Calculated properties

At the PBEsol level, tetragonal BaGaGeF (No. 129) (remark: doubtful) shows a density of states within about 0.2 eV of the Fermi energy of 0.105 states/eV per atom.

According to mBEEF, trigonal Mg2Y3Ga (No. 164) has a density of states within about 0.2 eV of the Fermi energy of 0.787 states/eV per atom.

According to LAK, tetragonal CaAgBi (No. 129) has a density of states within about 0.2 eV of the Fermi energy of 0.059 states/eV per atom.

At the LDA level, tetragonal U2BiN2 (No. 139) (under biaxial strain of +1.6% in the (001) plane) shows a density of states within about 0.2 eV of the Fermi energy of 1.918 states/eV per atom, a degree of spin polarisation around E_F of 97.17 % and a maximum local spin moment of 1.193 μB.

According to HSE03, monoclinic Zr2WCo3AlGe2 (No. 6) has a density of states within about 0.2 eV of the Fermi energy of 0.362 states/eV per atom, a degree of spin polarisation around E_F of 1.57 % and a maximum local spin moment of 1.793 μB.

At the r²SCAN level, orthorhombic Ti3Rh2Cu2Al (No. 25) (+2.4% biaxial strain in (001), no Poisson relaxation) shows a density of states within about 0.2 eV of the Fermi energy of 0.865 states/eV per atom and a mean in-plane normal stress in the tension-positive convention of 6.409 GPa.

According to LDA (VWN), trigonal Ge2HgS2Te (No. 164) has a density of states within about 0.2 eV of the Fermi energy of 0.199 states/eV per atom.

According to HSE06, hexagonal Fe6AlGe (No. 187) (FM state) has a density of states within about 0.2 eV of the Fermi energy of 0.299 states/eV per atom, a degree of spin polarisation around E_F of -30.26 % and a maximum local spin moment of 2.846 μB.

According to r2SCAN+D3(BJ), monoclinic In4AlN3As2 (No. 8) (-2% uniaxial strain parallel to [010]) has a density of states within about 0.2 eV of the Fermi energy of 0.080 states/eV per atom.

At the r²SCAN level, monoclinic Pd2Ni3In2 (No. 12) shows a density of states within about 0.2 eV of the Fermi energy of 0.649 states/eV per atom, an isotropic shear modulus μ (Hill approximation) of 39.75 GPa, an E_VRH of 110.1 GPa, a ν_VRH of 0.385, a longitudinal acoustic velocity (polycrystalline average) of 4.555 km s⁻¹ and a S-wave velocity of the polycrystalline material of 1.973 km s⁻¹.

According to rVV10, cubic PdCu4Ag (No. 216) (keeping the PdCu4In lattice) has a density of states within about 0.2 eV of the Fermi energy of 0.401 states/eV per atom.

According to r²SCAN, K2NaUF6 (Fm-3m) (remark: doubtful) has a density of states within about 0.2 eV of the Fermi energy of 0.923 states/eV per atom and a degree of spin polarisation around E_F of 95.62 %.

According to WC, AlB2-type MgB2 has a density of states within about 0.2 eV of the Fermi energy of 0.232 states/eV per atom and an average Fermi velocity of 8.449 10⁵ m/s.

According to WC, tetragonal NbW2Re4 (No. 107) has a density of states within about 0.2 eV of the Fermi energy of 0.848 states/eV per atom.

According to vdW-DF, monoclinic PdHF6 (No. 12) has a density of states within about 0.2 eV of the Fermi energy of 0.895 states/eV per atom.

At the PBEsol+D3(BJ) level, CuAl2-type AgIn2 shows a density of states within about 0.2 eV of the Fermi energy of 0.402 states/eV per atom.